Compound & Space group & System & Theory & Remark & Result \\
\hline
m-zirconium oxide & - & Sc-vacancy pair (Sc$_{Zr}$–Vac$_{O}$), charge 0, spin 1/2, on the O site with 3 Zr at a mean 2.09 Å, about C1 symmetry, nucleus: O with 4 Zr at 2.11 to 2.28 Å, 4.97 Å from the atom with the most spin & PBEsol on HSE06 geometries & - & isotropic hyperfine interaction with the oxygen-17 nucleus -5.93 MHz; uniaxial hyperfine constant b of the oxygen-17 nucleus (A∥ = a + 2b) -1.25 MHz; N↑ − N↓ in the atom's Voronoi cell 0.010 electrons \\
V_O–H complex near the a-Al$_{2}$O$_{3}$/a-SiO$_{2}$ interface & - & in the amorphous Al$_{2}$O$_{3}$, 2.6 Å away from interface 1 & r2SCAN meta-GGA & one site in one model; includes a wider rearrangement of the stack; an unsure charge correction; not checked against measurements & binding energy of H relative to interstitial H at 2.1 Å into the amorphous Al$_{2}$O$_{3}$, positive for bound, E$_{F}$ at the a-Al$_{2}$O$_{3}$ CBM 0.11 eV \\
germanium & - & Co substitutional (Co$_{Ge}$), at the measured lattice, charge -1, spin 1, about C3v symmetry, nucleus: Ge with 4 Ge at 2.45 to 2.47 Å, 3.97 Å from the atom with the most spin, mean of 3 alike & DD-PBE0 on HSE06 geometries & a mean over unlike nuclei or directions; sensitive to the k-mesh; the isotropic part lacks core polarization & isotropic hyperfine coupling A$_{iso}$ of the ⁷³Ge nucleus -4.51 MHz; b(⁷³Ge) (hyperfine tensor with A∥ = a + 2b) 0.28 MHz \\
Ni-Al compound Ni$_{2}$Al$_{3}$ & #164 & Ar$_{i}$ diffusion, maximum over directions in the (001) plane, p(Ar) = 1 bar, assuming infinite dilution and no compound formation & RPBE + harmonic transition-state theory on rescaled r2SCAN geometries and vibrations & not checked against measurements; one saddle of the network is mostly a move of host atoms, with an assumed prefactor; reaching this path from the most stable site may cost more & log10 P (permeability in atoms/m/s, T = 100 °C) -87.5; log10 P (permeability in atoms/m/s, T = 400 °C) -41.7; log10 P (permeability in atoms/m/s, T = 800 °C) -20.4 \\
aluminium nitride & - & Pd at the Al position (Pd$_{Al}$), total magnetic moment 2 μB for q = -1 and 1 μB for q = -2 & DD-r2SCAN & - & ε(1−/2−) − E$_{v}$ 4.05 eV; E$_{c}$ − ε(1−/2−) 2.60 eV \\
gas-phase dissociative ionization e⁻ + Sc(tBu)Cl2 → Sc(tBu)Cl⁺ + Cl + 2 e⁻ & - & - & ωB97M-V//ωB97X-D3(BJ) & not checked against measurements & E$_{th}$ (thermochemical, 0 K) 11.11 eV \\
amorphous Ga2O3 & - & O atom (neighbours Ga at 1.91 Å (which has 5 O), Ga at 1.93 Å (5 O), Ga at 1.94 Å (5 O)), defect-free, quenched sample 5, 1 eV broadening, energy scale calibrated to ZnO's measured peak & r2SCAN with a full core hole & not checked against measurements; a learned potential made the glass & O K-edge absorption cross section at the 1st of 5 peaks 1.12 Mb; O K-edge absorption cross section at the 2nd of 5 peaks 0.88 Mb; O K-edge absorption cross section at the 3rd of 5 peaks 0.65 Mb; absolute height of the 4th of 5 oxygen K-edge XAS peaks 0.51 Mb; absolute height of the 5th of 5 oxygen K-edge XAS peaks 0.51 Mb \\
the reaction Ta((CH3)3CN)(N(CH3)2)2(NH)* → Ta((CH3)3CN)(N(CH3)2)(NH)* + N(CH3)2* on N-terminated ε-TaN(10-11) & - & - & RPBE//rev-vdW-DF2 & - & energy barrier for the surface reaction from the adsorbed initial state 1.05 eV \\
indium(III) phosphide & - & Ni at the In position (Ni$_{In}$), total magnetic moment 3 μB for q = 0 and 2 μB for q = -1 & HISS & - & generalized coordinate change ΔQ, charge states 0/-1 2.18 amu^½ Å; largest shift in atomic position between the relaxed 0 and -1 charge states 0.13 Å \\
rock salt ZnO with Na on 25% of the cation sites and In on 25% of the cation sites & - & stress-free, one quasi-random Zn24Na12In12O48 cell & r2SCAN meta-GGA & not checked against measurements & unit-cell edge length a 4.449 Å \\
amorphous In-Ga-Zn-O (In:Ga:Zn = 3:1:1) & - & nearest metal to an H on metal at an O vacancy holding one H (charge +1) & r2SCAN ΔSCF & not checked against measurements; a learned potential made the glass; without the cell's charged background, about 0.2 eV higher per unit of positive charge & Zn 2p XPS binding-energy shift from the element's average in the defect-free film (mean over 6 Zn-occupied sites) 0.31 eV; Zn 2p CLS (min. of 6 Zn sites, site BE minus average Zn BE in the defect-free film) 0.06 eV; Zn 2p core-level binding energy shift relative to the Zn average in the defect-free film (maximum over 6 sites where the atom is Zn) 0.62 eV \\
ferroelectric orthorhombic hafnium dioxide & - & C-Si pair (C$_{O}$–Si$_{Hf}$), charge -1, spin 1/2, on the O site with 4 Hf at a mean 2.18 Å, about C1 symmetry, nucleus: O with 1 Si at 1.69 Å and 2 Hf at 2.07 to 2.24 Å, 2.64 Å from the atom with the most spin & r2SCAN on HSE06 geometries & this charge is never the stable one; the electron may be partly the host's own & quadrupolar coupling constant χ of oxygen-17 3.26 MHz; N↑ − N↓ in the atom's Voronoi cell 0.032 electrons \\
tantalum monocarbide & #225 & suspended (100)-oriented film, 1.34 nm in thickness,, thickness of 6 atomic planes & RPBE on rescaled r2SCAN geometries & not checked against measurements & formation energy per atom relative to the parent bulk crystal at 0 K 0.134 eV/atom; excess energy normalized by the nominal surface area at 0 K 1.28 J/m2 \\
titanium trialuminide & #139 & (101)-oriented surface, relaxed 1×1 D0_22 slab (17.4 Å thick, Al-terminated both sides, cut at a 0.87 Å layer gap), one face, topmost Al atom & r2SCAN meta-GGA & r2SCAN probably overstates the clean faces' magnetism & outward relaxation from the bulk position (lower of 2 distinct values) -0.15 Å; outward displacement from the bulk site, higher of its 2 distinct values -0.07 Å; lateral displacement from the bulk site, lower of 2 distinct values 0.06 Å; in-plane displacement from the bulk position, larger of its 2 distinct values 0.40 Å; net Bader charge, the lower of its 2 different values -0.42 e; QTAIM charge (higher of the 2 different values it takes) -0.38 e \\
formation of ZrCl$_{3}$ and GeH$_{3}$Cl from ZrCl$_{4}$ and GeH$_{3}$ via gas-phase abstraction & - & - & CCSD(T)//ωB97X-D3(BJ) & the same calculation in ωB97M-V missed its lab check on transition metals' reaction enthalpies & ΔH of reaction at 298 K 69.3 kJ/mol \\
AlBrI* → AlBr* + I* step on Al-terminated D0₂₃-ZrAl$_{3}$(110) & - & - & r2SCAN+rVV10//rev-vdW-DF2 & the same calculation in rev-vdW-DF2 missed its lab check & energy barrier for the surface reaction from the adsorbed initial state 0.15 eV \\